Calculated properties

According to HSE, Ca₂Zn₂Bi₃ (space group P1̄, triclinic) has a density of electronic states g(E) within roughly 0.4 eV on either side of the Fermi level of 0.065 states/eV per atom.

At the HSE level, Li substituting for Pd (site 2 of 2) in D024 TiPd3 (space group P63/mmc) (1 in 36) shows a density of electronic states g(E) within roughly 0.4 eV on either side of the Fermi level of 0.321 states/eV per atom.

At the GGA-PBEsol level, a substitutional La atom (La_W) in bcc W (1 in every 32 substituted) shows a density of electronic states g(E) within roughly 0.4 eV on either side of the Fermi level of 0.484 states/eV per atom.

At the GGA-PBEsol level, La₂ZnGa₃Al₄ (space group P4̄m2, tetragonal) shows a density of electronic states g(E) within roughly 0.4 eV on either side of the Fermi level of 0.410 states/eV per atom.

At the HSE level, a neutral vacant Ir site (Vac_Ir) (4-fold site) in La₂MnIr₃Si₄ (space group P4̄m2, tetragonal) (supercell size: 30 atoms) shows a density of electronic states g(E) within roughly 0.4 eV on either side of the Fermi level of 0.430 states/eV per atom, a DOS spin polarization near E_F of 1.00 %, a M_tot per cell of 11.63 Bohr magnetons and a largest local magnetic moment (spin contribution) of 4.117 Bohr magnetons.

At the GGA-PBEsol level, substitutional Mo on the Sc site (Mo_Sc) in LaSc₂O₄ (space group I4₁/amd, tetragonal) (1 in every 8 substituted) shows a density of electronic states g(E) within roughly 0.4 eV on either side of the Fermi level of 0.160 states/eV per atom, a DOS spin polarization near E_F of -47.14 %, a M_tot per cell of 1 Bohr magnetons and a largest local magnetic moment (spin contribution) of 0.720 Bohr magnetons.

At the GGA-PBEsol level, DyNiSb₂ (space group P4/nmm, tetragonal) shows a density of electronic states g(E) within roughly 0.4 eV on either side of the Fermi level of 1.567 states/eV per atom, a DOS spin polarization near E_F of -64.50 % and a largest local magnetic moment (spin contribution) of 4.682 Bohr magnetons.

According to r²SCAN, a neutral In vacancy (next to 12 Cu, 3 Hf and 1 In) in HfCu8In3 (space group P1) (36-atom cell) has a density of electronic states g(E) within roughly 0.4 eV on either side of the Fermi level of 0.273 states/eV per atom.

According to r²SCAN+D3(BJ), substitutional Y on the La site (Y_La) (next to 1 Ga and 7 Zn) in La₄Zn₃Ga (space group R3̄m, rhombohedral) (1 in every 16 substituted) has a density of electronic states g(E) within roughly 0.4 eV on either side of the Fermi level of 0.872 states/eV per atom.

According to r²SCAN+rVV10, a neutral vacant Mn site (Vac_Mn) in TaMnPt₂ (space group P4/mmm, tetragonal) (supercell size: 32 atoms) has a density of electronic states g(E) within roughly 0.4 eV on either side of the Fermi level of 0.453 states/eV per atom, a DOS spin polarization near E_F of -42.12 %, a M_tot per cell of 12.87 Bohr magnetons and a largest local magnetic moment (spin contribution) of 3.079 Bohr magnetons.

According to SCAN+rVV10, Au3AgSn3 (space group R-3) has a density of electronic states g(E) within roughly 0.4 eV on either side of the Fermi level of 0.338 states/eV per atom.

According to HISS, substitutional Pb on the Al site (Pb_Al) in Al₂C (space group P3̄m1, trigonal) (1 in every 18 substituted) has a density of electronic states g(E) within roughly 0.4 eV on either side of the Fermi level of 0.083 states/eV per atom.

According to GGA-PBEsol, Ca₈PtIn₂ (space group C2/m, monoclinic) has a density of electronic states g(E) within roughly 0.4 eV on either side of the Fermi level of 0.754 states/eV per atom, a G_VRH of 15.21 GPa, a VRH Young's modulus of 38.99 GPa, a ν_VRH of 0.282, a longitudinal sound velocity v_l (polycrystalline) of 3.678 km/s and a polycrystalline shear wave velocity of 2.027 km/s.

According to r²SCAN+rVV10, Au substituting for Ag in La4Pt3Ag (space group Pmm2) (1 in 4) has a density of electronic states g(E) within roughly 0.4 eV on either side of the Fermi level of 0.762 states/eV per atom.

At the r²SCAN+D3(BJ)-ATM level, a neutral vacant Ga site (Vac_Ga) in La₆Ga₂NO (space group Fm3̄m, cubic) (supercell size: 30 atoms) shows a density of electronic states g(E) within roughly 0.4 eV on either side of the Fermi level of 0.712 states/eV per atom.

According to HSE, Ba₆PdN (space group R3̄, rhombohedral) has a density of electronic states g(E) within roughly 0.4 eV on either side of the Fermi level of 0.794 states/eV per atom.